Computed values

Task: estimate the DFT (r2SCAN) result for H at an interstitial site in amorphous In-W-Zn oxide (In:W:Zn = 3:1:2 at. ratio) (charge -1, as a hydroxyl whose O is bonded to Zn at 1.99 Å, Zn at 2.02 Å, In at 2.26 Å, with the next O 1.97 Å from H) (remark: a learned potential made the glass; this method's wavenumbers just missed their lab check).
Answer: harmonic O-H stretching frequency 3528 1/cm, O–H distance 0.974 Å and QB(H) 0.61 e

Q: What does DFT (r2SCAN) give for interstitial H in amorphous In-Si-Zn oxide (In:Si:Zn = 3:1:2) (charge -1, as a hydroxyl whose O is bonded to Zn at 2.05 Å, In at 2.10 Å, with the next O 1.85 Å from H) (remark: a learned potential made the glass; this method's wavenumbers just missed their lab check)?
A: The harmonic O-H stretching frequency is 3441 1/cm, the O–H distance is 0.979 Å and the QB(H) is 0.60 e.

Q: What does DFT (r2SCAN) give for H interstitial in amorphous In-Hf-O (In:Hf = 5:1) (charge -1, as a hydroxyl whose O is bonded to In at 2.16 Å, Hf at 2.17 Å, In at 2.51 Å, with the next O 1.71 Å from H) (remark: a learned potential made the glass; this method's wavenumbers just missed their lab check)?
A: The harmonic O-H stretching frequency is 2993 1/cm, the O–H distance is 1.001 Å and the QB(H) is 0.62 e.

Q: What does DFT (r2SCAN) give for H interstitial in amorphous In-W-O (In:W = 14:1) (charge -1, as a hydroxyl whose O is bonded to In at 2.14 Å, In at 2.18 Å, In at 2.26 Å, with the next O 1.54 Å from H) (remark: a learned potential made the glass; this method's wavenumbers just missed their lab check)?
A: The harmonic O-H stretching frequency is 3255 1/cm, the O–H distance is 0.982 Å and the QB(H) is 0.63 e.

Task: estimate the DFT (r2SCAN) result for interstitial H in amorphous In-La oxide (In:La = 5:1) (charge -1, as a hydroxyl whose O is bonded to In at 2.12 Å, In at 2.28 Å, La at 2.70 Å, with the next O 1.89 Å from H) (remark: a learned potential made the glass; this method's wavenumbers just missed their lab check).
Answer: harmonic O-H stretching frequency 3504 1/cm, O–H distance 0.975 Å and QB(H) 0.56 e

Q: What does DFT (r2SCAN) give for H interstitial in amorphous In-Sc-O (In:Sc = 5:1) (charge -1, as a hydroxyl whose O is bonded to Sc at 2.17 Å, Sc at 2.17 Å, In at 2.32 Å, with the next O 1.97 Å from H) (remark: a learned potential made the glass; this method's wavenumbers just missed their lab check)?
A: The harmonic O-H stretching frequency is 3476 1/cm, the O–H distance is 0.977 Å and the QB(H) is 0.59 e.

Q: What does DFT (r2SCAN) give for interstitial H in amorphous In-Al oxide (In:Al = 2:1) (charge +1, as a hydroxyl whose O is bonded to In at 2.34 Å, In at 2.37 Å, In at 2.49 Å, with the next O 2.03 Å from H) (remark: a learned potential made the glass; this method's wavenumbers just missed their lab check)?
A: The harmonic O-H stretching frequency is 3641 1/cm, the O–H distance is 0.971 Å and the QB(H) is 0.56 e.

Task: estimate the DFT (r2SCAN) result for H at an interstitial site in a-SnO₂ (charge -1, as a hydroxyl whose O is bonded to Sn at 2.07 Å, Sn at 2.08 Å, with the next O 1.7 Å from H) (remark: a learned potential made the glass; this method's wavenumbers just missed their lab check).
Answer: harmonic O-H stretching frequency 3103 1/cm, O–H distance 0.996 Å and QB(H) 0.64 e

Task: estimate the DFT (r2SCAN) result for H interstitial in amorphous In-Sn-O (In:Sn = 9:1) (charge +1, as a hydroxyl whose O is bonded to In at 2.20 Å, In at 2.28 Å, In at 2.30 Å, with the next O 1.67 Å from H) (remark: a learned potential made the glass; this method's wavenumbers just missed their lab check).
Answer: harmonic O-H stretching frequency 3140 1/cm, O–H distance 0.992 Å and QB(H) 0.62 e

Q: What does DFT (r2SCAN) give for interstitial H in amorphous Sn-Zn oxide (Sn:Zn = 1:1) (charge -1, as a hydroxyl whose O is bonded to Zn at 1.90 Å, Sn at 2.10 Å, with the next O 2.0 Å from H) (remark: a learned potential made the glass; this method's wavenumbers just missed their lab check)?
A: The harmonic O-H stretching frequency is 3615 1/cm, the O–H distance is 0.971 Å and the QB(H) is 0.61 e.